| compound | space group | system | theory | remark | result |
|---|---|---|---|---|---|
| amorphous oxide with a metal composition of In:Ga:Zn = 1:3:6 | - | Ga atom (neighbours O at 1.80, 1.80 and 1.83 Å; H at 1.69 Å; nearest metal Ga at 3.04 Å; 1.69 Å from the defect) at an O vacancy holding two H (charge +2; as one H on metal and a hydroxyl; the missing O was bonded to 2 Ga and 1 Zn; nearest metals Ga at 1.8 Å, Ga at 1.9 Å, Zn at 2.6 Å, Zn at 3.2 Å and Ga at 3.4 Å) | HSE06 on r2SCAN geometries | such values missed their lab check; a learned potential made the glass | ⁷¹Ga QCC (C_Q) 17.8 MHz; quadrupole asymmetry parameter η 0.31 |
| rearranged form of bare monoclinic ZrO2(001), after replacing 5.6 O per nm² by S | - | surface area of 1.07 nm² per cell | r2SCAN+rVV10 | a rebuilt layer, which a real surface needn't reach; from a provisional projection | mean ICOHP in the starting surface of the zirconium–oxygen back bonds that remain intact, surface Zr subsequently bonded to 2 added S -4.07 eV; average Zr-O back-bond ICOHP after surface modification (unbroken bonds, surface Zr with 2 added S) -4.09 eV |
| otherwise clean Ge(001)-2×1 with an in-plane strain of −1.5% | - | reaction GeH3* → GeH2* + H* (decomposition of an adsorbed fragment; the group's H moves to a surface Ge atom that is three or more bonds from its site) at the two atoms of one dimer (Ge-GeH3 and Ge-H), A = 2.48 nm² per surface cell | rev-vdW-DF2//r2SCAN+rVV10 | r2SCAN+rVV10 missed its lab check on barriers; a lower path may exist | reaction barrier 1.08 eV; activation energy of the reverse reaction 0.57 eV |
| Si0.5Ge0.5(100)-(2×1) with one H per dimer atom, at an adsorbed HCl amount of 3.3 nm⁻² | - | removal of one surface atom as GeCl4(g), surface area of 1.23 nm² per cell | RPBE//r2SCAN+rVV10 | not checked against measurements; a rebuilt layer, which a real surface needn't reach; an upper bound; one random arrangement of the alloy | removal energy at the easiest site found, with any ligands taken from the surface 2.81 eV |
| amorphous oxide of In and Zn in the atomic ratio 1:2 | - | In atom (bonded to 5 O; 3.27 Å from the defect) at interstitial H (charge -1; as H on metal; nearest metals Zn at 1.6 Å, In at 2.2 Å, Zn at 2.4 Å, Zn at 3.1 Å and In at 3.3 Å) | r²SCAN | not checked against measurements; a learned potential made the glass; usually not the lowest form at this charge; without the cell's charged background, about 0.2 eV higher per unit of positive charge; with the core hole its sign may differ | initial-state In 1s core-level binding energy shift relative to the In average in the defect-free film 0.48 eV; initial-state indium 1s core-electron binding energy minus that of the same atom without the defect -0.01 eV |
| molybdenum mononitride | Pnma | Sc at the Mo position | r²SCAN | - | Bader charge on Sc 1.74 e; local magnetic moment on Sc 0 μ_B; Ω_rel 1.5 Å³; minimum Sc-N distance 2.17 Å; minimum Sc-Mo distance 2.79 Å |
| HfZrO4 | Pc | Sb on Hf's site, net spin 0 μB at charge +1 and 1 μB at charge 0 | DD-r2SCAN | one charge is never the lowest (negative U); the host also self-traps holes; such barriers missed their lab check, and real ones can be far lower | classical hole-capture energy barrier from the crossing of the configuration-coordinate curves, initial charge 0 1.64 eV; Marcus activation energy for hole capture by the defect in charge state 0 0.91 eV |
| β-Si3N4(0001) with surface group densities of 6.0 nm⁻² for NH2 and 6.0 nm⁻² for NH | - | etch step (*N)2(*NH)Si(CF3) + HF(g) + H2O(g) → (*N)2SiF(CF3) + *NH2 + H2O(g) (HF breaking the Si-N back bond (to *NH), with H2O as the proton's relay), simulation cell of 1.50 nm² | rev-vdW-DF2//r2SCAN+rVV10 | not checked against measurements; the path runs on past a lower adduct | E(separated products) − E(separated reactants) 1.24 eV; energy of the adsorbed products relative to the separated reactants 0.86 eV; E_des of the gaseous product 0.38 eV |
| amorphous In-Ga-Zn oxide (In:Ga:Zn = 3:1:1) | - | O atom (bonded to 2 In and 1 Ga; 3.12 Å from the defect) at an O vacancy (charge +2; the missing O was bonded to 2 In and 1 Ga; nearest metals Ga at 1.8 Å, In at 2.0 Å, In at 2.5 Å, In at 3.4 Å and Zn at 3.5 Å) | r²SCAN | such values missed their lab check; a learned potential made the glass; includes a lasting rearrangement of the glass | ¹⁷O quadrupolar coupling constant C_Q 6.13 MHz; quadrupole asymmetry parameter η 0.21 |
| ZnSnO3 with an amorphous structure | - | reaction Sn-O + H2 → Sn-H + H-O of one molecule with one Sn-O bond, attack at Sn 5-fold coordinated by O, leaving O linked to 1 Sn and 2 Zn at 110° and 112° to the reacting bond, one 1.96 Å bond chosen for low product energy | PBE0-D3(BJ) on r2SCAN+rVV10 geometries | the same calculation in r2SCAN+rVV10 missed its lab check on reaction energies; a learned potential made the glass; other bonds change too; the search is unsure in glasses with a metal; reducing the cations instead may be far more favourable; the attacked bond doesn't fully break | product-state energy with the free molecule plus empty glass as the zero of energy (negative = more stable) 0.03 eV |
| alpha-quartz GeO2 | P3121 | Hf on Ge's site next to Hf on Ge's site, charge +1, spin 1/2, about C1 symmetry, nucleus: O with 1 Ge at 1.74 Å and 1 Hf at 1.94 Å, 2.54 Å from the atom with the most spin | DD-PBE0 on HSE06 geometries | a lower, rearranged state exists | ¹⁷O A_iso -22.0 MHz; ¹⁷O anisotropic hfi parameter (A∥ − a)/2 -13.6 MHz; quadrupolar coupling constant χ of oxygen-17 -4.77 MHz; ∫(ρ↑ − ρ↓) dV over the atom's Voronoi cell 0.074 electrons |
| alpha-quartz silica | P3221 | S at the O position next to an O vacancy, charge -1, spin 1/2, about C1 symmetry, nucleus: Si with 4 O at 1.58 to 1.62 Å, 5.18 Å from the atom with the most spin | r2SCAN on HSE06 geometries | a lower, rearranged state exists; the isotropic part lacks core polarization | isotropic ²⁹Si hyperfine parameter A_iso -18.5 MHz; axial component b of the ²⁹Si hyperfine tensor (A∥ = a + 2b) -1.32 MHz |